| formula | space group | theory | remark | Pugh's ratio B/G | longitudinal acoustic velocity [km/s] | shear wave velocity [km/s] | average speed of sound [km/s] | θ_D [K] | lower limit of lattice thermal conductivity [W/m-K] |
|---|---|---|---|---|---|---|---|---|---|
| Ta3GaSi | Cmmm | r²SCAN | metallic, and in good metals electrons carry most of the heat | 1.67 | 5.36 | 3.09 | 3.43 | 405 | 1.0 |
| CuInP2Se6 | P-31c | r²SCAN+rVV10 | - | 2.27 | 3.12 | 1.64 | 1.84 | 191 | 0.44 |